Simulation summary

Compound; Space group; Theory; Theoretical minimum direct energy gap [eV]; Density [g cm⁻³]; experimental value
β-zinc orthophosphate; P2₁/c; r²SCANh; 5.04; 4.40; Zn3(PO4)2 (phase not stated): density 3.83 g/cm³